{"formula": "bare Ru(0001) surface", "case": "Cl atom (bonded to Si; one of 4 alike) of intact adsorbed Si2Cl6, surface concentration Γ = 0.99 nm⁻²", "xc": "r2SCAN ΔSCF on r2SCAN+rVV10 geometries", "remark": "not checked against measurements; at best metastable, as a reacted form is lower", "Cl 2p3/2 XPS shift due to initial-state effects, relative to Si-bound Cl in Si₂Cl₆ vapor, after adding the work function of the surface without adsorbate [eV]": 0.97}
{"formula": "hydroxylated monoclinic HfO2(-111), with 2.3 terminal OH and 2.3 bridging OH per nm²", "case": "Cl atom (bonded to Cl; accepting an H bond from O) of intact adsorbed Cl2, coverage 0.76 per nm²", "xc": "r2SCAN ΔSCF on r2SCAN+rVV10 geometries", "remark": "not checked against measurements", "initial-state contribution to the Cl 2p3/2 core-level shift relative to Cl bonded to Cl in gas-phase Cl₂ [eV]": -0.96}
{"formula": "bare Rh(111) surface", "case": "Cl atom (in ClIn; bonded to In) of reacted InCl3 (split into ClIn (on Rh) and 2 × Cl (on Rh)), surface concentration Γ = 1.01 nm⁻²", "xc": "r2SCAN ΔSCF on r2SCAN+rVV10 geometries", "remark": "not checked against measurements; other products may be lower", "Cl 2p3/2 XPS shift due to initial-state effects, relative to In-bound Cl in InCl₃ vapor, after adding the work function of the surface without adsorbate [eV]": -0.68}
{"formula": "clean TiN(100)", "case": "Cl atom (bonded to Mo) of intact adsorbed MoCl5, surface concentration Γ = 0.86 nm⁻²", "xc": "r2SCAN ΔSCF on r2SCAN+rVV10 geometries", "remark": "not checked against measurements; may be in another magnetic state", "Cl 2p3/2 XPS shift due to initial-state effects, relative to H-bound Cl in HCl vapor, after adding the work function of the surface without adsorbate [eV]": -3.41}
{"formula": "GaAs(110) slab with each top Ga terminated by a single OH and each top As by a single H", "case": "Cl atom (in ClMoO2; bonded to Mo) of the adsorbed product of the step O-H* + MoO2Cl2 → O-MoO2Cl* + HCl, surface concentration Γ = 0.74 nm⁻²", "xc": "r2SCAN ΔSCF on r2SCAN+rVV10 geometries", "remark": "not checked against measurements; the surface is metastable, as it has a lower form; the product may have lower forms", "initial-state contribution to the Cl 2p3/2 core-level shift relative to Cl bonded to Mo in gas-phase MoO₂Cl₂ [eV]": -0.77}
{"formula": "bare Cu(111) surface", "case": "Cl atom (in Cl3MoO; bonded to Mo) of reacted MoOCl4 (split into Cl3MoO (on Cu) and Cl (on Cu)), surface concentration Γ = 1.14 nm⁻²", "xc": "r2SCAN ΔSCF on r2SCAN+rVV10 geometries", "remark": "not checked against measurements; other products may be lower", "Cl 2p3/2 XPS shift due to initial-state effects, relative to Mo-bound Cl in MoOCl₄ vapor, after adding the work function of the surface without adsorbate [eV]": -1.34}
{"formula": "clean NiAl(110)", "case": "Cl atom (bonded to Mo) of intact adsorbed MoOCl4, surface concentration Γ = 1.08 nm⁻²", "xc": "r2SCAN ΔSCF on r2SCAN+rVV10 geometries", "remark": "not checked against measurements; may be in another magnetic state; at best metastable, as a reacted form is lower", "Cl 2p3/2 XPS shift due to initial-state effects, relative to Mo-bound Cl in MoOCl₄ vapor, after adding the work function of the surface without adsorbate [eV]": -1.27}
{"formula": "(110) face of silicon whose topmost atoms each carry a single hydrogen atom", "case": "Cl atom (in ClMoO2; bonded to Mo) of the adsorbed product of the step Si-H* + MoO2Cl2 → Si-MoO2Cl* + HCl, surface concentration Γ = 0.80 nm⁻²", "xc": "r2SCAN ΔSCF on r2SCAN+rVV10 geometries", "remark": "not checked against measurements; the product may have lower forms", "initial-state contribution to the Cl 2p3/2 core-level shift relative to Cl bonded to Mo in gas-phase MoO₂Cl₂ [eV]": -0.70}
{"formula": "bare RuAl(110)", "case": "Cl atom (bonded to Ta) of intact adsorbed TaCl5, coverage 1.00 per nm²", "xc": "r2SCAN ΔSCF on r2SCAN+rVV10 geometries", "remark": "not checked against measurements; at best metastable, as a reacted form is lower", "initial-state part of the Cl 2p3/2 shift (relative to Cl bonded to Ta in gaseous TaCl5, 2.27 Å from its heavy neighbour, after adding the adsorbate-free surface's work function) [eV]": -1.86}
{"formula": "NiSi(010) (clean surface, Pnma indexing, b = shortest axis)", "case": "Cl atom (bonded to Si; one of 5 alike) of intact adsorbed Si2Cl6, surface concentration Γ = 0.89 nm⁻²", "xc": "r2SCAN ΔSCF on r2SCAN+rVV10 geometries", "remark": "not checked against measurements; the thin slab distorts; the surface is metastable, as it has a lower form; at best metastable, as a reacted form is lower", "Cl 2p3/2 XPS shift due to initial-state effects, relative to Si-bound Cl in Si₂Cl₆ vapor, after adding the work function of the surface without adsorbate [eV]": 0.56}
{"formula": "bare hexagonal La2O3(0001)", "case": "Cl atom (in Cl3Hf; bonded to Hf, and to La of the surface) of the adsorbed product of the step HfCl4 → HfCl3* + Cl*, coverage 0.83 per nm²", "xc": "r2SCAN ΔSCF on r2SCAN+rVV10 geometries", "remark": "not checked against measurements; the product may have lower forms", "initial-state contribution to the Cl 2p3/2 core-level shift relative to Cl bonded to Hf in gas-phase HfCl₄ [eV]": -1.57}
{"formula": "clean AlN(101̄0)", "case": "Cl atom (bonded to Mo) of intact adsorbed MoO2Cl2, surface concentration Γ = 1.08 nm⁻²", "xc": "r2SCAN ΔSCF on r2SCAN+rVV10 geometries", "remark": "not checked against measurements; partly dissociated, with a bond stretched by over 18%; at best metastable, as a reacted form is lower", "initial-state contribution to the Cl 2p3/2 core-level shift relative to Cl bonded to Mo in gas-phase MoO₂Cl₂ [eV]": -0.90}
{"formula": "bare a-InGaZnO₄", "case": "Cl atom (in a molecule with no bond to the surface; bonded to 2 F) of intact adsorbed ClF3, surface concentration Γ = 0.86 nm⁻²", "xc": "r2SCAN ΔSCF on r2SCAN+rVV10 geometries", "remark": "not checked against measurements; one small patch, and a learned potential made the glass; partly dissociated, with a bond stretched by over 18%; at best metastable, as a reacted form is lower", "initial-state contribution to the Cl 2p3/2 core-level shift relative to Cl bonded to 3 F in gas-phase ClF₃ [eV]": -0.46}
{"formula": "Si₀.₅Ge₀.₅(100) with all dimers as OH–Si–Ge–H, alternating in orientation along the row", "case": "Cl atom (bonded to Mo; one of 2 alike) of intact adsorbed MoO2Cl2, surface concentration Γ = 0.82 nm⁻²", "xc": "r2SCAN ΔSCF on r2SCAN+rVV10 geometries", "remark": "not checked against measurements; one random arrangement of the alloy; at best metastable, as a reacted form is lower", "initial-state contribution to the Cl 2p3/2 core-level shift relative to Cl bonded to Mo in gas-phase MoO₂Cl₂ [eV]": -0.86}
{"formula": "CoSi₂(111) (bare, Si-Co-Si termination)", "case": "Cl atom (bonded to In) of intact adsorbed InCl3, surface concentration Γ = 0.91 nm⁻²", "xc": "r2SCAN ΔSCF on r2SCAN+rVV10 geometries", "remark": "not checked against measurements; at best metastable, as a reacted form is lower", "Cl 2p3/2 XPS shift due to initial-state effects, relative to In-bound Cl in InCl₃ vapor, after adding the work function of the surface without adsorbate [eV]": -0.53}
{"formula": "Mo(110) with half a monolayer of O adsorbed at three-fold hollows in a (2×1) pattern", "case": "Cl atom (bonded to Mo; Cl-Mo 2.26 Å) of intact adsorbed MoCl5, surface concentration Γ = 0.89 nm⁻²", "xc": "r2SCAN ΔSCF on r2SCAN+rVV10 geometries", "remark": "not checked against measurements; partly dissociated, with a bond stretched by over 18%; at best metastable, as a reacted form is lower", "Cl 2p3/2 XPS shift due to initial-state effects, relative to H-bound Cl in HCl vapor, after adding the work function of the surface without adsorbate [eV]": -0.34}